First-principles data

1. AgYS2O8 (C2/m): r2SCAN (remark: doubtful) directionally averaged hole effective mass (harmonic mean) 3.305 m0
2. Ca2ZnO3 (P-3m1): SevenNet-0+D3(BJ) (machine-learned potential) C44 46.37 GPa, VRH Poisson's ratio 0.365, polycrystalline longitudinal sound velocity 6.347 km s⁻¹, transverse wave speed c_T in a polycrystalline solid 2.924 km s⁻¹, elastic-constant Debye temperature T_D 425.0 K
3. W2MoS4Te2 (Cm), under uniaxial strain of +2% in the [010] direction: LDA calculated bandgap 0.7 eV
4. Hf2OsPdP2 (P-4m2): HSE06 calculated E_g^dir 1.109 eV
5. C3H9ClSn (P21/m), at 1 GPa: TM CBM effective mass 0.58 m0
6. TiSnSe2Te2 (P2/m): PBEsol+SOC average DOS within approximately ±0.2 eV of the Fermi level 0.511 states/eV per atom
7. Nb5Fe (P4/mmm): PET-OMat-S (machine-learned potential) lowest optical phonon frequency at Γ (imaginary shown as negative) 54.65 cm-1
8. Pd3NiAu2 (P4/mmm): LDA magnetic moment per atom 0.2 μB per atom
9. LaAgTiO4 (P4/nmm): HSE06 calculated bandgap 3.0 eV
10. Ni5AlSe2 (I4/mmm), (001) in-plane biaxial strain of +2.25%: rev-vdW-DF2 reflectivity R(λ = 589 nm) 60.62 %, refractive index at 589 nm 2.632, extinction coefficient k at 589 nm 3.680, refractive index at 193 nm 1.728, extinction coefficient k at 193 nm 1.599
11. K2NbCl2Br4 (C2/m): r2SCAN V/N 30 A^3/atom
12. Ca2Ga2O5 (Ima2), under uniaxial strain of -1.2% in the [010] direction: HSE06 strong-absorption onset (α = 10 μm⁻¹) 5.551 eV, reflectivity R(λ = 589 nm) 8.837 %, refractive index at 589 nm 1.846, extinction coefficient k at 589 nm 0.000, refractive index at 193 nm 2.142, extinction coefficient k at 193 nm 0.253
13. SrTaSbO6 (P312): mBJ (remark: doubtful) directionally averaged hole effective mass (harmonic mean) 5.023 m0
14. TaVPd (P4mm), at 1.5 gigapascals: LDA average DOS within approximately ±0.2 eV of the Fermi level 0.906 states/eV per atom
15. ZnHg4S4Se (P1): HSE06 (remark: doubtful: two programs disagree under PBEsol) formation energy per atom -0.4 eV per atom
16. As2InSe4Cl (C2/m): PBEsol calculated bandgap 0.8 eV
17. Zn2CdSe3 (Cmc2_1): RS-DDH calculated E_g^dir 2.129 eV
18. YFe (P6_3/mmc): PET-OMat-S (machine-learned potential) Voigt–Reuss–Hill shear modulus 28.63 GPa, Young's modulus E in the Hill approximation 76.88 GPa, C11 117.1 GPa, C12 54.42 GPa, C13 46.40 GPa, C33 227.2 GPa
19. C8H6P2O2Te4 (P-1), at 1.5 gigapascals: HSE06+D3(BJ) average DOS within approximately ±0.4 eV of the Fermi level 0.072 states/eV per atom
20. Zr4TiMg5 (P4/mmm): SevenNet-0 (machine-learned potential) (remark: without LO-TO splitting) ω_max(Γ) 225 cm-1
21. NbCo3NiAg (Cm), Cm order with 33% unlike pairs: PBEsol formation energy per atom 0.0 eV per atom
22. cubic lanthanum iron oxide: PBEsol magnetic moment per atom 0.5 μB per atom [expt.: LaFeO3 (orthorhombic perovskite, Pnma): saturation moment per atom 0.0088 μB (single crystal, in a saturating field, weak ferromagnetic moment of canted antiferromagnet, bulk)]
23. Ca2MgS3 (P-3m1): PBEsol C13 41.06 GPa, C33 118.7 GPa, C44 47.89 GPa, VRH Poisson's ratio 0.236, polycrystalline longitudinal sound velocity 6.765 km s⁻¹, transverse wave speed c_T in a polycrystalline solid 3.976 km s⁻¹
24. Cs2CrF4 (I4/mmm): HSEsol (remark: not the ground state) calculated bandgap 3.2 eV